{"formula": "triclinic AlInGa4P4Sb2", "sg": "#1", "xc": "optB86b-vdW", "remark": "doubtful: it includes the strain energy of another functional's geometry", "energy of mixing from InGa2P2Sb and AlGa2P2Sb in the Cm structure [meV/atom]": 2.022}